3C-SiC, Te_C, +1 charge state with 1 unpaired e⁻; PBEsol (partly with r2SCAN force constants) + T-matrix (remark: not checked against measurements; the defect's scattering is probably a little low; a charged defect's resonance can depend on the cell's size; leaves out scattering by the defect's spin or reorientation); lowest-lying phonon scattering resonance frequency, phase-shift derived, sharp or broad: 3.8 THz